Computed values

formula	space group	system	theory	remark	result
In5GaAlSb7	No. 160	-	DFT (r2SCAN)	-	density 6.716 g/cm³; mean distance to the nearest neighbour 2.965 Å; lattice constant a 4.252 Å; lattice constant c 72.16 Å; mean distance from the Sb site to its 6 nearest neighbours 2.999 Å
Ba2SbSiAs	No. 11	-	PET-OMat-S (machine-learned potential)	-	bulk modulus 27 GPa
zirconium monosulfide (ZrS)	No. 189	-	DFT (PBEsol)	-	formation energy -1.5 eV/atom
Y6WO12	No. 148	+2% uniaxial strain parallel to [0001]	TASK	-	calculated band gap 4.1 eV
MgCdHg2Te4	I-4m2	-	hybrid DFT (HSE06)	-	density of states within about 0.2 eV of the Fermi level 0.277 states/eV per atom
WNi4Pd2Zn	No. 115	-	hybrid DFT (HSE06)	doubtful: it includes the strain energy of another functional's geometry	formation energy -0.1 eV/atom
AgCuIn2Te4	No. 82	-	DFT (PBEsol)	-	volume 31 Å³/atom
L12 CrPt3	Pm-3m	-	rev-vdW-DF2	-	density of states within about 0.2 eV of the Fermi level 1.236 states/eV per atom; mean Fermi velocity 2.879 10⁵ m/s; spin polarisation near the Fermi level 57.62 %; shear modulus (Hill average) 104.3 GPa; Young's modulus (Hill average) 274.4 GPa; elastic constant C11 355.6 GPa
LaAu4Al3	No. 123	using the LaAu4Ga3 cell parameters	HISS	-	calculated band gap 0.0 eV
Ta4VTi5	P4/mmm	-	MACE-MPA-0 (machine-learned potential)	-	elastic constant C44 40.70 GPa; Poisson's ratio (Hill average) 0.426; longitudinal speed of sound in a polycrystal 4.045 km/s; transverse speed of sound in a polycrystal 1.449 km/s; elastic Debye temperature 190.6 K
CrMoN2	P4/mmm	at 6 GPa	DFT-LDA	-	magnetic moment 0.4 μB/atom
SrGeH6	No. 225	-	PBEsol+D3(BJ)-ATM	without LO-TO splitting	highest zone-center phonon 1923 cm-1
Co7GeSi6	No. 123	-	vdW-DF2	-	magnetic moment 0.2 μB/atom
In2GaAlSb4	R3m	-	DFT (r2SCAN)	-	volume 32 Å³/atom
Fe5Co2Pt	No. 160	-	EAM (force field)	-	bulk modulus 218 GPa
Fe5Si	No. 189	+1% (0001) biaxial strain	DFT (r2SCAN)	-	magnetic moment 2.2 μB/atom
Pb2Cd3SeTe4	No. 8	-	DFT (r2SCAN)	-	electron effective mass 0.62 m_e
AlP5N5As	No. 187	-	HSE06+D3(BJ)	-	density of states within about 0.4 eV of the Fermi level 0.318 states/eV per atom
WTe3	No. 63	using the NbTe3 cell parameters	vdW-DF-cx	-	density of states within about 0.2 eV of the Fermi level 0.509 states/eV per atom
ZrCu4Cd	No. 216	-	r²SCAN-L	-	formation energy -0.1 eV/atom
OsS2I12	C2/m	-	rVV10	without LO-TO splitting	highest zone-center phonon 285 cm-1
ZrNi2Cu3	No. 191	-	vdW-DF2	doubtful: the average over energy may be far from the value at the Fermi level itself, and can even change the other way	density of states within about 0.2 eV of the Fermi level 0.647 states/eV per atom
CsNa4Cl5	No. 71	-	TASK	-	electron effective mass 0.50 m_e
Rb2VBr5	I4mm	-	HSEsol	-	largest spin moment on one atom 1.990 μB